Simulation summary

DFT-PBEsol run on Zr6ZnSb2 (zirconium zinc antimonide) (#157), neutral zirconium vacancy defect (v_Zr) (11-fold site), relative to the pure elements, supercell of 27 atoms finished: formation energy E_f = 3.22 eV
DFT-PBEsol run on Mg-Pt-Sn compound MgPt6Sn (#123), neutral platinum vacancy defect (v_Pt) (next to 4 Mg and 8 Pt), relative to the pure elements, supercell of 32 atoms finished: formation energy E_f = 2.24 eV
PET-OMAD-S (machine-learned potential) run on Ta-Ru-Cu compound Ta3Ru4Cu (#47), neutral copper antisite on the tantalum site (Cu_Ta) (8-fold site), relative to the pure elements, supercell of 32 atoms finished: formation energy E_f = 0.77 eV
DFT-r2SCAN run on Hf-Pd-Zn compound HfPd5Zn (#123), neutral palladium vacancy defect (v_Pd) (12-fold site), relative to the pure elements, supercell of 28 atoms finished: formation energy E_f = 1.73 eV
rVV10 run on W3MoS4Se2Te2 (#156), neutral molybdenum antisite on the selenium site (Mo_Se) (site 2 of 2), relative to the pure elements, supercell of 36 atoms finished: formation energy E_f = 4.56 eV
r2SCAN-L run on Zr2TiMo3N6 (P312), neutral Ti-on-Mo antisite (site 1 of 3), 36-atom cell, from the pure elements (remark: doubtful: it includes the strain energy of another functional's geometry) finished: formation energy E_f = -2.35 eV
rev-vdW-DF2 run on BaZn2GeSi (I4mm), neutral Ge vacancy, 25-atom cell, from the pure elements (remark: doubtful: it includes the strain energy of another functional's geometry) finished: formation energy E_f = 1.70 eV
DFT-PBEsol run on spinel MgIn2Se4, neutral magnesium vacancy defect (v_Mg), relative to the pure elements, supercell of 28 atoms finished: formation energy E_f = 4.13 eV
DFT-r2SCAN run on Hf-Pd-Ag compound HfPd14Ag (#123), neutral palladium vacancy defect (v_Pd) (site 3 of 5), relative to the pure elements, supercell of 32 atoms finished: formation energy E_f = 1.46 eV
OFR2 run on YbB2 (ytterbium boride) (#191), neutral helium interstitial defect (He_i), in the boron-rich limit, using a cell of 54 atoms (remark: doubtful: it includes the strain energy of another functional's geometry) finished: formation energy E_f = 2.10 eV
DFT-r2SCAN run on Y-Au-Sn compound Y6Au5Sn (#65), neutral yttrium vacancy defect (v_Y) (next to 7 Au, 1 Sn and 6 Y), relative to the pure elements, supercell of 36 atoms finished: formation energy E_f = 1.47 eV
r2SCAN+rVV10 run on Hf-Ti-In compound Hf2Ti4In3 (#12), neutral hafnium antisite on the indium site (Hf_In) (next to 4 Hf, 2 In and 6 Ti), relative to the pure elements, supercell of 27 atoms (remark: doubtful: it includes the strain energy of another functional's geometry) finished: formation energy E_f = 0.98 eV
r2SCAN+D3(BJ) run on YbSi3 (ytterbium silicide) (#139), neutral ytterbium vacancy defect (v_Yb) (12-fold site), in the ytterbium-rich limit, using a cell of 64 atoms finished: formation energy E_f = 3.33 eV
MACE-MPA-0 (machine-learned potential) run on Si11C (#25), neutral native silicon interstitial (Si_i), in the silicon-rich limit, using a cell of 48 atoms finished: formation energy E_f = 0.67 eV
DFT (LDA) run on Mg-Y-Ir-Zn compound Mg3Y3Ir2Zn (#157), neutral native zinc interstitial (Zn_i), relative to the pure elements, supercell of 27 atoms (remark: doubtful: it includes the strain energy of another functional's geometry) finished: formation energy E_f = 0.97 eV
SG4 run on Hf4ZnC2Sb (P-6m2), neutral Hf vacancy (site 2 of 2), 32-atom cell, from the pure elements (remark: doubtful: it includes the strain energy of another functional's geometry) finished: formation energy E_f = 5.03 eV
WC run on V4HfTiO10 (vanadium hafnium titanium oxide) (#38), neutral oxygen vacancy defect (Va_O) (next to 1 Hf and 2 V), relative to the pure elements, supercell of 48 atoms (remark: doubtful: it includes the strain energy of another functional's geometry) finished: formation energy E_f = 6.09 eV
r2SCAN+SOC run on NbMoSi (niobium molybdenum silicide) (#62), neutral niobium vacancy defect (v_Nb), relative to the pure elements, supercell of 24 atoms (remark: doubtful: it includes the strain energy of another functional's geometry) finished: formation energy E_f = 2.94 eV
DFT-r2SCAN run on InGa3Al3Sb7 (indium gallium aluminum antimonide) (#44), neutral aluminum antisite on the gallium site (Al_Ga) (site 2 of 3), relative to the pure elements, supercell of 28 atoms finished: formation energy E_f = -0.08 eV
DFT-HSE06 run on InGa6As7 (indium gallium arsenide) (#119), neutral indium antisite on the gallium site (In_Ga) (site 3 of 3), relative to the pure elements, supercell of 28 atoms (remark: doubtful: it includes the strain energy of another functional's geometry) finished: formation energy E_f = 0.38 eV
MACE-MPA-0 (machine-learned potential) run on Sr4SSe3 (P2/c), neutral Sr vacancy (next to 1 S and 5 Se), 32-atom cell, from the pure elements finished: formation energy E_f = 4.56 eV
DFT-HSE06 run on HfSnPtSe6 (hafnium tin platinum selenide), neutral selenium antisite on the platinum site (Se_Pt) in a sheet, relative to the pure elements, supercell of 36 atoms finished: formation energy E_f = 2.29 eV
r2SCAN+rVV10 run on Fr2MoOCl5 (#107), neutral native chlorine interstitial (Cl_i), relative to the pure elements, supercell of 36 atoms finished: formation energy E_f = 1.19 eV
DFT (LDA) run on V-Cr compound V3Cr5 (#123), neutral chromium vacancy defect (Va_Cr) (next to 9 Cr and 5 V), in the chromium-rich limit, using a cell of 32 atoms (remark: doubtful: it includes the strain energy of another functional's geometry) finished: formation energy E_f = 3.74 eV